First-principles data

With HSEsol, we obtain for K<sub>4</sub>Cd<sub>4</sub>As<sub>2</sub>BiSb [I4mm] ((110)-plane biaxial strain: -3.6%, cell clamped out of plane) a computed band gap of 0.52 eV.
With PET-OMAD-S (machine-learned potential), we obtain for ordered SnS<sub>0.2</sub>Se<sub>0.6</sub>Te<sub>0.2</sub> [I4mm] a volume of 26.9 Å³ per atom.
Calculations on In2B2NAs3 [Amm2] with r2SCAN (remark: doubtful) yield a density of states within about 0.2 eV of the Fermi level of 0.359 states/eV per atom.
With PBEsol, we obtain for Sc<sub>2</sub>BiS [R-3m] a density of states within about 0.2 eV of the Fermi level of 0.611 states/eV per atom and a mean Fermi velocity of 3.931 10⁵ m/s.